Computed values

SnGe (space group Pmma), at 4 GPa; SOGGA; density of states within about 0.2 eV of the Fermi level: 0.073 states/eV per atom
AuPtW (space group P4/nmm); rev-vdW-DF2; density of states within about 0.2 eV of the Fermi level: 0.439 states/eV per atom